Calculated properties

formula; system; functional; remark; segregation energy from its most stable site in bulk Mo (negative if bound) [eV]
interstitial C at the asymmetric 48.9° grain boundary (1 -4 0)/(-10 -2 7) (Σ51) in bcc Mo; site ranked 90 of 123 from the most stable by a learned potential, 0.81 solute atoms per nm²; r2SCAN; not checked against measurements; -0.38